Q: What does r²SCAN give for Ba3Cd3SbAs2H3 (space group R3)?
A: The calculated minimum direct energy gap is 1.386 eV.

Q: What does r²SCAN give for F6 Sc1 Tl1 (space group #148) (+2.4% uniaxial strain along [0001])?
A: The cell volume per atom is 15.1 Å³ per atom.

Q: What does SevenNet-0 (machine-learned potential) give for In1 O2 Rb1 (space group #166) (+3% uniaxial strain along [0001], other dimensions held)?
A: The energy relative to the unstrained structure is 6.260 meV per atom and the uniaxial normal stress (compression negative) is 4.047 GPa.

Q: What does LAK give for Cr1 Ir1 Ta2 (space group #123) (-2.4% biaxial strain in the (001) plane)?
A: The calculated energy band gap is 0.00 eV.